Computed values

Crystal & Space group & measured & Theory & ρ_calc [g/cm³] & Formation energy with respect to competing phases [meV atom⁻¹] & Cohesive energy (E_coh) [eV atom⁻¹] \\
\hline
cubic boron arsenide & F-43m & density 5.22 g/cm³ & r²SCAN+rVV10 & 5.23 & 7 & 4.80 \\